First-principles data

crystal, space group, case, theory, remark, result
(100)-oriented Ba1 Bi1 Cd1 P1 Sr1 surface, "Cmc2_1, orthorhombic", film 6.9 angstroms in thickness, HSE06 hybrid DFT, -, mean distance to the nearest neighbour 2.855 Å; distance between the film's outermost nuclei 5.148 Å; shortest distance between two atoms 2.507 Å
(100)-oriented Cr1 Na3 O4 surface, "I-42m, tetragonal", film 5.0 angstroms in thickness, r2SCAN meta-GGA, -, mean distance to the nearest neighbour 1.887 Å; distance between the film's outermost nuclei 3.778 Å; shortest distance between two atoms 1.679 Å
(100)-oriented Fe1 Ir2 surface, "C2/m, monoclinic", film 9.3 angstroms in thickness, r2SCAN meta-GGA, not the ground state, mean distance to the nearest neighbour 2.569 Å; distance between the film's outermost nuclei 8.095 Å; shortest distance between two atoms 2.548 Å
Ag1 Br1, -, "(110)-oriented slab, approximately 14 Å thick, with Rb on the outermost Ag sites", DFT (PBEsol), -, mean distance to the nearest neighbour 2.842 Å; height between the outermost atoms 13.42 Å; distance from a replaced site to the nearest atom of the rest of the film 2.929 Å
(100)-oriented Pd1 Pt2 Ti2 surface, "P4/mbm, tetragonal", film 14.6 angstroms in thickness, r2SCAN meta-GGA, -, mean distance to the nearest neighbour 2.617 Å; distance between the film's outermost nuclei 14.24 Å; shortest distance between two atoms 2.554 Å
(100)-oriented Ag1 Nb1 Se3 surface, "Cmcm, orthorhombic", film 5.2 angstroms in thickness, r2SCAN meta-GGA, -, mean distance to the nearest neighbour 2.534 Å; distance between the film's outermost nuclei 3.978 Å; shortest distance between two atoms 2.403 Å
(001)-oriented Co1 P1 Te1 surface, "P2_13, cubic", film 8.6 angstroms in thickness, r2SCAN meta-GGA, -, mean distance to the nearest neighbour 2.292 Å; distance between the film's outermost nuclei 7.424 Å; shortest distance between two atoms 2.149 Å
(010)-oriented Cu1 Pd4 Sn1 surface, "C2/m, monoclinic", film 4.3 angstroms in thickness, r2SCAN meta-GGA, -, mean distance to the nearest neighbour 2.693 Å; distance between the film's outermost nuclei 2.712 Å; shortest distance between two atoms 2.693 Å
(100)-oriented Ba1 Ga2 Mg1 Zn1 surface, "I-4m2, tetragonal", film 6.8 angstroms in thickness, r2SCAN meta-GGA, -, mean distance to the nearest neighbour 2.777 Å; distance between the film's outermost nuclei 4.723 Å; shortest distance between two atoms 2.553 Å
CaFeGe2O6, C2/c, "(001) surface, 10.4 Å film", r2SCAN meta-GGA, -, mean distance to the nearest neighbour 1.824 Å; distance between the film's outermost nuclei 9.327 Å; shortest distance between two atoms 1.717 Å
(11-20)-oriented In1 Sb1 Sn1 surface, "P3m1, trigonal", film 8.6 angstroms in thickness, r2SCAN meta-GGA, -, mean distance to the nearest neighbour 2.946 Å; distance between the film's outermost nuclei 7.303 Å; shortest distance between two atoms 2.897 Å
(11-20)-oriented Au6 Cu1 Sn12 surface, "R-3, rhombohedral", film 12.1 angstroms in thickness, r2SCAN meta-GGA, -, mean distance to the nearest neighbour 2.704 Å; distance between the film's outermost nuclei 10.26 Å; shortest distance between two atoms 2.597 Å